Computed values

Calculations on strontium monosilicide (SrSi) in No. 63 with revTPSS yield a density of states within about 0.2 eV of the Fermi level of 0.394 states/eV per atom.

With PBE, we obtain for CuAgSi in No. 194 a density of states within about 0.2 eV of the Fermi level of 0.311 states/eV per atom.

With LDA, we obtain for Cu$_5$Ca in No. 191 (using the YCu$_5$ cell parameters) a density of states within about 0.2 eV of the Fermi level of 0.427 states/eV per atom.

Calculations on WVHfC$_2$ in No. 160 with PBE yield a density of states within about 0.2 eV of the Fermi level of 0.323 states/eV per atom.

With PBEsol, we obtain for NiAs-type SnPt in No. 194 ((0001)-plane biaxial strain: -1.2%) a density of states within about 0.2 eV of the Fermi level of 0.365 states/eV per atom, a mean Fermi velocity of 9.548 10⁵ m/s, a Drude plasma energy (mean over directions) of 7.329 eV, a Drude plasma energy (in the basal plane) of 7.979 eV, a Drude plasma energy (along c) of 5.816 eV and a resistivity times mean free path, ρλ (mean over directions) of 10.06 10⁻¹⁶ Ω m².

With PBE, we obtain for RuAl in No. 194 (using the AlCu cell parameters) a density of states within about 0.2 eV of the Fermi level of 0.788 states/eV per atom and a mean Fermi velocity of 4.318 10⁵ m/s.

With r2SCAN+SOC, we obtain for tetragonal lanthanum dicarbide in No. 139 a density of states within about 0.2 eV of the Fermi level of 0.327 states/eV per atom and a mean Fermi velocity of 7.479 10⁵ m/s.

Calculations on ZnLa in No. 221 (-1.5% (110) biaxial strain, out-of-plane dimension fixed) with revPBE yield a density of states within about 0.2 eV of the Fermi level of 1.016 states/eV per atom, a mean Fermi velocity of 4.161 10⁵ m/s, an energy relative to the unstrained cell of 3.111 meV/atom and a mean in-plane stress, positive in tension of -1.581 GPa.